Computed values

When P63mc CdS(10-10) on P42/mnm SnO2(110) is calculated with r2SCAN+rVV10 (remark: this method missed its lab check), the Ev(CdS) - Ev(SnO2) is 0.89 eV and the Ec(CdS) - Ec(SnO2) is 0.71 eV.
When the Zn0.25Cd0.75S0.3125Te0.6875/HgxZn1−xTe (x = 0.5625) heterojunction (substrate: CdSe0.6875Te0.3125(001)) is calculated with HSE06 + SOC, the Ec(Hg0.5625Zn0.4375Te) - Ec(Zn0.25Cd0.75S0.3125Te0.6875) is -0.181 eV, the Ev(Zn0.25Cd0.75S0.3125Te0.6875) - Ev(Hg0.5625Zn0.4375Te) is -0.489 eV, the calculated bandgap of Zn0.25Cd0.75S0.3125Te0.6875 is 1.227 eV and the calculated bandgap of Hg0.5625Zn0.4375Te is 0.557 eV.
We ran HSE06 + SOC on the InSb/HgxMg1−xTe (x = 0.0625) heterojunction (substrate: InSb(110)) (remark: this method failed a lab check: barrier for electrons) and found that its Ec(Hg0.0625Mg0.9375Te) - Ec(InSb) is 1.219 eV.
We ran r2SCAN+rVV10 with HSE06 band edges on a P-4m2 InGaAs2(001) [zincblende (100)]/I-42d CdSnAs2(100) junction, lattice match 4 (remark: not checked against measurements) and found that its Ev(InGaAs2) - Ev(CdSnAs2) is -0.02 eV and its Ec(InGaAs2) - Ec(CdSnAs2) is 0.35 eV.
When a-SiO2/largely crystalline HfO2 with a dipole layer of mixed oxide, 75% Na plus 25% In is calculated with r²SCAN (remark: a learned potential made the glass), the threshold voltage shift is -1.382 V, the extra thickness is 1.773 Å and the ΔE per cation vs. crystalline oxide is -0.896 eV.
We ran r2SCAN+rVV10 on Fm-3m Au(111) on P-3m1 CaMg2N2(0001) and found that its minimum interfacial distance is 2.67 Å and its interfacial dipole energy is 2.03 eV.
We ran HSE on P substituting for Si at the TiSi(111)/Si(001) interface (2D concentration of 1.12×10¹⁴ atoms per cm²) (remark: an idealized interface; the same calculation in r2SCAN failed its lab check) and found that its ΦBn is 0.50 eV and its p-type Schottky barrier height is 0.65 eV.
When an I-42d CuGaSe2(110)/Fd-3m Si(110) junction is calculated with r2SCAN+rVV10 (remark: this method missed its lab check), the Ec(CuGaSe2) - Ec(Si) is -0.24 eV.
When a film of Pm-3m ThRh3(100) on F-43m GaP(110) is calculated with r2SCAN+rVV10, the minimum interfacial distance is 2.19 Å and the interfacial dipole energy is -0.23 eV.
We ran r2SCAN with HSE06 band edges on an Y5Sn3 contact on SiGe(001) (remark: this method failed its lab check) and found that its electron barrier height is 0.48 eV and its hole barrier height is 0.55 eV.
When a film of Fm-3m Pt(111) on Pnna BiTaO4(010) is calculated with r2SCAN+rVV10 (remark: this method failed a lab check: work of separation), the work per unit area to separate the interface into two free surfaces is 0.75 J m-2.
In experiments on Co on Ge, the Schottky barrier for electrons is 0.5 eV (300 K, n-type, highest reported value). When a Co contact on Ge(110) is calculated with r2SCAN with HSE06 band edges, the electron barrier height is 0.63 eV and the hole barrier height is 0.03 eV.
We ran HSE on a P-4m2 HgCdTe2(001) [zincblende (100)]/I-42d AgInTe2(001) junction (remark: not checked against measurements) and found that its Ev(HgCdTe2) - Ev(AgInTe2) is -0.19 eV and its Ec(HgCdTe2) - Ec(AgInTe2) is -0.53 eV.
When a film of Pm-3m ZrRu(110) on Pm-3m LaAlO3(110) is calculated with r2SCAN+rVV10, the minimum interfacial distance is 2.03 Å and the interfacial dipole energy is 0.98 eV.
When ZnSe/Zn0.3125Mg0.6875Se on GaAs(110) is calculated with HSE06 + SOC, the Ec(Zn0.3125Mg0.6875Se) - Ec(ZnSe) is 0.258 eV, the Ev(ZnSe) - Ev(Zn0.3125Mg0.6875Se) is 0.429 eV, the calculated bandgap of ZnSe is 2.318 eV and the calculated bandgap of Zn0.3125Mg0.6875Se is 3.005 eV.
We ran r2SCAN+rVV10 with HSE06 band edges on P63/mmc Cr2AlC(0001)/Imma MgB7(011) (remark: this method failed a lab check: a barrier's change between two metals on one substrate) and found that its electron barrier height is 0.91 eV and its hole barrier height is 1.24 eV.